DFT results

Within WC, tetragonal TiCoAgAl in P4mm (-3.6% biaxial strain in the (001) plane, other dimensions held) is found to have a D(E) averaged from about 0.2 eV below to about 0.2 eV above EF of 0.841 states/eV per atom, a mean Fermi velocity ⟨vF⟩ of 2.554 10⁵ m/s, a strain energy per atom of 41.28 meV per atom and a half-trace of the in-plane stress tensor (compression negative) of -13.66 GPa.

trigonal Ge₂SbBiTe₅ in P3m1 was studied in HSE06@PBE, where its calculated band gap equals 0.66 eV.

trigonal SiGe₁₁ in P3m1 was studied in PET-MAD-S 1.6 (machine-learned potential), where its wavenumber of the lowest-lying optical phonon at the Brillouin zone centre (negative if imaginary) equals 38.08 1/cm.

Within r2SCAN, orthorhombic YIn₂GaP₄ in Pmm2 is found to have a D(E) averaged from about 0.2 eV below to about 0.2 eV above EF of 0.424 states/eV per atom.

Within HSE06@PBE, monoclinic ordered W₀.₅Mo₀.₅O₃ in P2₁ (-2.25% uniaxial strain along [010], other dimensions held) is found to have a calculated smallest direct gap of 3.230 eV.

trigonal NbGeC₂ in P3m1 was studied in MACE-MPA-0 (machine-learned potential), where its volume equals 13.1 Å^3/atom.

Within MACE-MPA-0+D3(BJ) (machine-learned potential), InGaSSe in R3m (+0.8% biaxial strain in the (0001) plane) is found to have a volume of 26.5 Å^3/atom.

Within PBEsol, Sr2ScTaO6 in Amm2 is found to have a ΔHf of -3.24 eV atom⁻¹.

trigonal ordered InP₀.₅As₀.₅ in P3m1 was studied in PBEsol, where its volumetric mass density equals 5.203 g/cm3, its mean distance to the closest neighbouring atom equals 2.572 Å, its lattice constant a equals 4.222 Å, its lattice parameter c equals 6.938 Å and its In-site bond length averaged over the 4 nearest neighbours equals 2.591 Å.

Within PET-OMat-S+D3(BJ) (machine-learned potential), MoSeTe in R3m (+2.4% biaxial strain in the (0001) plane) is found to have a wavenumber of the lowest-lying optical phonon at the Brillouin zone centre (negative if imaginary) of 143.1 1/cm.

Within PBEsol, orthorhombic NbMo in Cmmm is found to have a D(E) averaged from about 0.2 eV below to about 0.2 eV above EF of 0.641 states/eV per atom and a mean Fermi velocity ⟨vF⟩ of 7.476 10⁵ m/s.

orthorhombic ordered Zr₀.₂₅Ti₀.₇₅O₂ in C222 (-0.8% uniaxial strain along [001]) was studied in GFN1-xTB (tight binding), where its calculated smallest direct gap equals 1.735 eV.

Within PBE+U, half-Heusler VFeSb (on the lattice of NbFeSb) (remark: doubtful) is found to have a Hill-averaged Poisson ratio of 0.336, an aggregate compressional wave velocity VP of 4.859 km s⁻¹, a transverse sound velocity vt of the polycrystalline aggregate of 2.416 km s⁻¹ and a Debye temperature from elastic constants of 311.3 K.

Within PBE, rock-salt TiN in Fm-3m (remark: doubtful; without LO-TO splitting) is found to have a highest-frequency Γ mode without LO–TO splitting of 508 1/cm.

trigonal ordered Sn₀.₅Si₀.₅C in P3m1 was studied in MACE-MPA-0 (machine-learned potential), where its bulk modulus B0 equals 154 GPa.

Within PET-OMat-S (machine-learned potential), orthorhombic Y₂Sc₅AlN₈ in C222 (remark: without LO-TO splitting) is found to have a highest-frequency Γ mode without LO–TO splitting of 689 1/cm.